Simulation summary

Compound	System	Functional	Result
atomic H on the (110) facet of CoAl terminated by both Al and Co, precovered with 6.6 CH3 per square nanometre	surface cell area 0.91 nm²	rev-vdW-DF2	minimum bond length from adsorbed-species hydrogen to surface cobalt 1.70 Å; minimum bond length from adsorbed-species hydrogen to surface aluminum 1.86 Å
adsorbed H atom on the Si-terminated CoSi2(111) surface precovered with 1.8 PF3/nm²	surface cell area 1.12 nm²	rev-vdW-DF2	minimum bond length from adsorbed-species hydrogen to surface cobalt 1.61 Å; minimum bond length from adsorbed-species hydrogen to surface silicon 1.72 Å